Simulation summary

| Crystal | Space group | System | Theory | Remark | Result |
|---|---|---|---|---|---|
| ZrWIr6 | P-6m2 | on the lattice of TaWIr6 | DFT (PBEsol) | - | e-ph resistivity at 300 K (I ∥ ab) 10.48 μΩ·cm; ρc (phonon-limited, 300 K) 8.688 μΩ·cm; EPC constant λ 0.236; electronic mean free path ℓ at 300 K 15.04 nm |
| BaAgZnAs2 | #119 | lattice fixed to that of BaCuZnAs2 | DFT (PBEsol) | - | e-ph resistivity at 300 K (I ∥ ab) 55.00 μΩ·cm; ρc (phonon-limited, 300 K) 42.48 μΩ·cm; EPC constant λ 0.702; electronic mean free path ℓ at 300 K 3.980 nm |
| ScZrZn | #129 | - | r2SCAN meta-GGA | - | e-ph resistivity at 300 K (I ∥ ab) 56.15 μΩ·cm; ρc (phonon-limited, 300 K) 117.9 μΩ·cm; EPC constant λ 0.544; electronic mean free path ℓ at 300 K 2.881 nm |
| ScTa2Zn6 | P6/mmm | - | r2SCAN meta-GGA | doubtful | e-ph resistivity at 300 K (I ∥ ab) 70.16 μΩ·cm; ρc (phonon-limited, 300 K) 46.48 μΩ·cm; EPC constant λ 0.634; electronic mean free path ℓ at 300 K 3.084 nm |
| PtAu3 | #187 | - | r2SCAN meta-GGA | - | e-ph resistivity at 300 K (I ∥ ab) 4.128 μΩ·cm; ρc (phonon-limited, 300 K) 5.727 μΩ·cm; EPC constant λ 0.266; electronic mean free path ℓ at 300 K 23.93 nm |
| CuNiGaAl | P4mm | - | r2SCAN meta-GGA | - | e-ph resistivity at 300 K (I ∥ ab) 6.947 μΩ·cm; ρc (phonon-limited, 300 K) 8.551 μΩ·cm; EPC constant λ 0.300; electronic mean free path ℓ at 300 K 16.66 nm |
| Y3PdZn3Si2 | #189 | - | r2SCAN meta-GGA | - | e-ph resistivity at 300 K (I ∥ ab) 75.74 μΩ·cm; ρc (phonon-limited, 300 K) 53.20 μΩ·cm; EPC constant λ 0.429; electronic mean free path ℓ at 300 K 4.279 nm |
| SrPtSb | #194 | - | r2SCAN meta-GGA | doubtful | e-ph resistivity at 300 K (I ∥ ab) 33.90 μΩ·cm; ρc (phonon-limited, 300 K) 307.8 μΩ·cm; EPC constant λ 0.767 |